How well do first-principles methods describe Na3AuO3 (P42/mnm)?

Density: calculated: DFT (PBEsol) 5.214 g/cm³; DFT (r2SCAN) 5.28 g/cm³ | expt.: 5.2 g/cm³
Lattice constant a: calculated: DFT (PBEsol) 9.4 Å | expt.: 9.465 Å (single crystal, X-ray diffraction)
Lattice constant c: calculated: DFT (PBEsol) 4.526 Å | expt.: 4.506 Å (single crystal, X-ray diffraction)